Computed values

The Mo solute atom at the (111) surface of Cu in Fm-3m (unreconstructed, with the A step (close-packed, with a square microfacet), on the vicinal (557) surface with terraces 12.4 Å wide, one Mo per 7.6 Å of step, with Mo in place of a step-edge Cu atom) was studied in RPBE on rescaled PBEsol geometries (remark: relaxed with another moment than this method's), where its atomic magnetic moment of molybdenum equals 2.7 Bohr magnetons.

Within r2SCAN, diffusion of interstitial Mo in ZrB2 in P6/mmm is found to have a Mo magnetic moment in the lowest-energy configuration of 0.0 Bohr magnetons, a defect relaxation volume in the ground state of 30.1 Å³, a shortest Mo-B distance in the lowest-energy state of 1.98 angstrom and a shortest Mo-Zr distance in the lowest-energy state of 2.51 angstrom.